cyclo[C(CH2CH3)(SiI3)CHCHCHCH]* on Co/Si-terminated CoSi2(110) by r²SCAN+rVV10//rev-vdW-DF2 (remark: the same calculation in rev-vdW-DF2 missed its lab check on binding energies) -> harmonic free energy of adsorption at 10 Pa (200 °C) 0.16 eV, harmonic free energy of adsorption at 10 Pa (300 °C) 0.46 eV, harmonic free energy of adsorption at 10 Pa (400 °C) 0.75 eV
unpassivated germanium (100) in the p(2×2) tilted-dimer structure, C atom (bonded to 3 H and C) of intact adsorbed BuSH, adsorbed at a surface density of 0.78 × 10¹⁴ per cm² by r²SCAN on r²SCAN+rVV10 geometries -> Bader charge of C (ground state) -0.01 e, Bader charge of C (with the core hole, counting its charge) -1.15 e, adsorbate's gain of Bader electrons with the core hole (which overstates the charge transfer) 0.12
w-AlN, pair made of a substitutional magnesium impurity at the aluminum site and a substitutional beryllium impurity at the aluminum site, charge -1, spin 1/2, about Cs symmetry, nucleus: N with 3 Al at 1.84 to 1.87 Å and 1 Mg at 2.01 Å, 3.38 Å from the atom with the most spin, mean of 2 alike by r²SCAN on HSE06 geometries -> net spin on the atom (in its Voronoi cell) 0.031 electrons
hydroxylated β-Ga2O3(010), with 5.8 terminal OH and 5.8 bridging OH per nm², surface O atom (bonded to H and Ga, and to Sn of the adsorbate; donating an H bond to O; 0.4 Å below the adsorbate-free surface's top heavy atom; one of 2 alike) beside the adsorbed product of the step O-H* + O-Sn(NMe2)3* → (O)2Sn(NMe2)2* + HNMe2 (earlier: Sn(NMe2)4 binds at O-H and loses NMe2 as HNMe2), coverage 0.73 per nm² by HSE06 ΔSCF on r²SCAN+rVV10 geometries (remark: its lab check passed, but had no case like this; the product may have lower forms) -> core-level O 1s binding energy (from the vacuum level of the adsorbate-free surface, calibrated to one measured line) 536.84 eV, core-level O 1s binding-energy shift (relative to the substrate's own line) 1.08 eV
(101) face of alpha-cristobalite SiO2 with 2.4 O-bound trimethylsilyl groups and 2.4 OH groups per square nanometre, O atom (in a molecule with no bond to the surface; bonded to H and C; accepting an H bond from O, donating an H bond to O) of intact adsorbed BuOH, adsorbed at a surface density of 0.61 × 10¹⁴ per cm² by r²SCAN+rVV10 (remark: one of several forms of this termination) -> bond length O-H 0.97 Å, bond length O-C 1.44 Å, hydrogen-bond length from H to its acceptor (accepted from O) 1.68 Å, hydrogen-bond length from H to its acceptor (donated to O) 1.99 Å, height above the adsorbate-free surface's top heavy atom -1.9 Å
interstitial O near the interface of Hf0.5Zr0.5O2/SiO2 on Si(001), 2.6 Å into the amorphous SiO2 from interface 4, the lower (001) face of Si against SiO2, bonded to 1 O + 1 Si at charge 0, Fermi level at the VBM of Si, against O2 molecules by r2SCAN meta-GGA (remark: one site in one model; not converged with the cell's size; not checked against measurements) -> formation energy (charge 0) 0.69 eV
the reaction BH3* → BH2* + H* on Mo(321) precovered with 7.2 Br per nm², 1.11 nm² cell by harmonic transition-state theory on RPBE//rev-vdW-DF2 (remark: any barrier to entering the layer is left out) -> log10 of the reaction probability per collision from the gas (300 °C, if the layer doesn't block it) 0.0
reaction Ir(acac)(CO)2* → Ir(CO)2* + acac* on Ir(111) precovered with 3.7 NH per nm², 1.61 nm² cell, acac: acetylacetonate by rev-vdW-DF2 (remark: the layer has a lower arrangement that the search missed; the barrier may be far too high, as the path may not begin at the reactant's lowest pose; the layer rearranges into a higher form than its reference, and a lower one may exist; the search may have missed a lower arrangement of the layer; DFT didn't follow the whole path) -> Ir-O distance in the transition state (breaking bond) 2.50 Å, magnitude of the transition state's imaginary frequency (rigid slab) 46 cm-1, net Bader charge on the adsorbate in the transition state -0.62 e, zero-point correction to the forward barrier -0.07 eV
InSb (F-43m) with Cd on 6.25% of the In sites (9.0×10²⁰ cm⁻³), periodic array of neutral dopants, at the undoped r2SCAN+rVV10 lattice, no spin-orbit coupling by r2SCAN meta-GGA (remark: the same calculation in HSE06 missed its lab check) -> computed change in the band gap (undoped host with as many holes in jellium) 0.008 eV, rise of the absorption edge (undoped host with as many holes in jellium) 0.621 eV, optical effective mass (undoped host with as many holes in jellium) 0.404 m_e, unscreened plasma energy (undoped host with as many holes in jellium) 1.75 eV
shorted capacitor of polar (Pca21) Hf0.5Zr0.5O2 (001) on Ti-ended TiN(111) and under Ir(111), 8 cation planes thick, ordered alloy, rock-salt TiN and fcc Ir strained to fit the film, abrupt single-domain model, polarization counted from cubic fluorite, at the bottom electrode by PBEsol with a finer k-mesh on r²SCAN+rVV10 geometries (remark: the same calculation in r2SCAN+rVV10 missed its lab check; the top electrode is strained by up to 6.9%; includes any change in the interface's bonding) -> change in the electron barrier on polarization switching (pointing away from the electrode minus toward it) 0.59 eV
clean monoclinic ZrO2(-111) surface, Se atom (in HSe; bonded to H, and to 2 Zr of the surface) of reacted H2Se (split into HSe (on Zr) and H (on O)), adsorbed at a surface density of 0.75 × 10¹⁴ per cm² by r²SCAN+rVV10 (remark: other products may be lower) -> bond length Se-H 1.47 Å, shortest bond length Se-Zr (to the surface) 2.91 Å, longest bond length Se-Zr (to the surface) 2.99 Å, height above the adsorbate-free surface's top heavy atom 1.2 Å
CH2CH2I on the Rh(111) surface at a hexafluoroacetylacetonate precoverage of 1.3 nm⁻², 1.57 nm² cell, hfac: hexafluoroacetylacetonate by rev-vdW-DF2 (remark: an adsorbed state may be short-lived) -> shortest bond from adsorbate C to surface Rh 2.11 Å, shortest bond from adsorbate I to surface Rh 2.64 Å, C-H bond length within the adsorbate 1.10 Å, C-C bond length within the adsorbate 1.49 Å, C-I bond length within the adsorbate 2.25 Å
CH3CH2I* → CH3CHI* + H* on Ru(0001) at an hfac precoverage of 1.3 nm⁻², 1.59 nm² cell, hfac: hexafluoroacetylacetonate by harmonic transition-state theory on r²SCAN+rVV10//rev-vdW-DF2 (remark: the same calculation in rev-vdW-DF2 missed its lab check on clean surfaces' barriers; any barrier to entering the layer is left out; only an estimate, as no saddle converged; further bonds break past the saddle) -> log10 of the reaction probability per collision from the gas (300 °C, if the layer doesn't block it) 0.0
uncovered W(100) substrate, one impact of a neutral 25 eV He atom, perpendicular impact, aimed 0.93 Å laterally from a surface W at the very top and 1.44 Å from a deeper W 1.5 Å beneath the top, 0 K slab, at the instant of greatest force on the projectile by PBEsol on r²SCAN geometries (remark: not checked against measurements; one trajectory, not a mean) -> potential energy (relative to the slab at rest and the projectile far away) 21.34 eV
diamond cubic Si [Fd-3m, No. 227], pair made of a selenium substitutional and a gallium substitutional, charge 0, spin 1/2, about C3v symmetry, nucleus: Se with 3 Si at 2.49 Å and 1 Ga at 2.63 Å, part of the defect, 2.49 Å from the atom with the most spin by r²SCAN on HSE06 geometries (remark: probably depends on the cell's size; the isotropic part lacks core polarization; in a test radical the isotropic part was over 25% off the all-electron value) -> isotropic ⁷⁷Se hyperfine coupling a 1212 MHz, axial ⁷⁷Se hyperfine coupling b (A∥ = a + 2b) 16.0 MHz
β-Si3N4(0001) with 6.0 NH2 and 6.0 NH per nm², band of the N-H stretch of hydrogen-bonded NH2 bonded to Hf and Si (one mode per cell) at the reacting site before the step N-HfCl3* + NH3 → N-HfCl2(NH2)* + HCl (earlier: HfCl4 binds at N-H and loses Cl as HCl), 1.5 nm² cell by DFT (PBEsol) (remark: not checked against measurements; rough, from few k-points) -> infrared intensity (per cell, summed over both in-plane directions) 170 km/mol